Simulation summary

Crystal, Space group, Case, Theory, Remark, Surface energy [J/m²], measured
ordered SrZr₀.₅Ti₀.₅O₃, "I4/m, #87", "(100) face, 11.2-Å-thick slab", GGA-PBEsol, -, 1.10, -
NiAs-type NiTe, P63/mmc, "(11-20) surface, 7.9 Å film", SevenNet-l3i5 (machine-learned potential), -, 0.40, -
rock-salt hafnium monocarbide, -, "(001) face, 11.6-Å-thick slab", PET-OMat-S (machine-learned potential), -, 1.73, "HfC (phase not stated): mean surface energy = 2.13 J/m² (1723 K, multiphase equilibrium)"
RbC8, P6/mmm, "(10-10) surface, 17.2 Å film", DFT-LDA, -, 3.08, -
KInTe2, I4/mcm, "(101) surface, 11.3 Å film", SCAN, doubtful: it includes the strain energy of another functional's geometry, 0.35, -
zinc-blende GaP, F-43m, "(110) surface, 9.6 Å film", PW91, -, 0.76, "surface energy = 1.9 J/m² (zinc-blende, (110) face)"
intermetallic PtCu₂, "C2/m, #12", "(100) face, 11.9-Å-thick slab", MEAM (force field), -, 1.94, -
B2 W₀.₅Mo₀.₅, -, "(110) face, 13.3-Å-thick slab", GGA-PBEsol, -, 3.35, -